Computed values

With r²SCAN, we obtain for Rb2Sb2STe2Se in #1 (remark: doubtful: the cell and its end members may not have kept one structure) a ΔE_mix vs. P1 Rb2Sb2SSe3 and P1 Rb2Sb2STe3 of 13.66 meV atom⁻¹.